[HSE06] InGaPSb (P3m1), Sn substituting for Ga (next to 4 P), 25% Sn: calculated E_LUMO − E_HOMO = 0.000 eV
[r²SCAN] FeTi2P2Cl2 (0 1 0) surface (#8), 8.2 Å thick film (remark: doubtful: the gap is so narrow that the bands may be crossed or inverted): calculated band gap = 0.1 eV
[PET-MAD-S 1.6 (machine-learned potential)] Ti3CN2 (P-3m1), (10-10) surface, 5.2 Å film: surface formation energy = 3.4 J m-2
[PET-MAD-S 1.6 (machine-learned potential)] PtCuAl3 (#156): lowest q = 0 optical phonon frequency ν_opt (minus sign if imaginary) = 124.3 cm⁻¹